Computed values

[hybrid DFT (HSE06)] PtCo4Ir3 [P4mm] (remark: doubtful: it includes the strain energy of another functional's geometry): formation energy = -0.07 eV/atom
[r2SCAN+SOC] AgMgSr [P4/nmm], (100)-oriented surface, 6.8 Å thin film (remark: doubtful: it includes the strain energy of another functional's geometry): surface energy = 0.66 J/m2
[PET-OMAD-S (machine-learned potential)] Hg2MgSSe2 [Cmc2_1]: lowest optical phonon at the zone centre (negative if imaginary) = 20.87 cm⁻¹
[PET-OMat-S (machine-learned potential)] Mn2HfO3 [P-62c]: transverse speed of sound in a polycrystal = 2.705 km/s, elastic Debye temperature = 388.9 K